DFT results

1. SnLaSr₂O (P4/mmm, no. 123): r2SCAN+rVV10 cell volume per atom 26.2 Å³/atom
2. Ca₅P₄ (Cmce, no. 64): r²SCAN cell volume per atom 23.4 Å³/atom
3. Pt₄YCa (F4̄3m, no. 216): r²SCAN cell volume per atom 18.6 Å³/atom
4. Pd₈Te₂Se (C2/m, no. 12): r²SCAN cell volume per atom 17.1 Å³/atom
5. PtMn₂Se₆ (C2/m, no. 12): r2SCAN+rVV10 cell volume per atom 22.1 Å³/atom
6. Hf4TiZn5 (P4/mmm): r²SCAN cell volume per atom 17.2 Å³/atom
7. IrCo₂Cr (P4/mmm, no. 123): r²SCAN cell volume per atom 12.3 Å³/atom
8. NbTiBi₃O₉ (I4mm, no. 107): r²SCAN cell volume per atom 13.1 Å³/atom